compound  space group  theory  result
ordered Sr0.5Ca0.5MnO3  I-42m  r²SCAN+U shifted to the HSE06 gap  calculated E_onset − E_g 0.36 eV; direct absorption onset at α = 10 μm⁻¹ 2.56 eV; α_dir(589 nm) 0.00 per μm; ideal solar conversion efficiency of a 0.5 micron thick PV cell without phonon-assisted absorption 12.2 %
ZnAu4Ca5  P4/mmm  r²SCAN  avg. Bader charge (Ca) 1.37 e; avg. Bader charge (Au) -1.42 e; avg. Bader charge (Zn) -1.16 e